Task: estimate the r²SCAN result for a hydroxyl's H at interstitial H (charge +1) in amorphous In-Ga oxide (In:Ga = 1:2) (remark: such values missed their lab check, which had only other elements; a learned potential made the glass; some sites aren't minima in HSE06; some sites include a lasting rearrangement of the glass).
Answer: average absolute value of C_Q(²H) across 32 sites 0.225 MHz, min. absolute ²H QCC (C_Q, 32 sites) 0.161 MHz, largest ²H NMR quadrupolar coupling magnitude C_Q in a set of 32 sites 0.288 MHz, site-to-site variation in the absolute ²H quadrupole coupling constant C_Q (1σ, 32 sites) 0.040 MHz, mean ²H abs(C_Q), 7 sites whose O is bonded to 2 Ga 0.242 MHz and ²H nuclear quadrupole coupling constant C_Q for H on O coordinated to 2 In and 1 Ga (mean absolute value, 7 sites) 0.198 MHz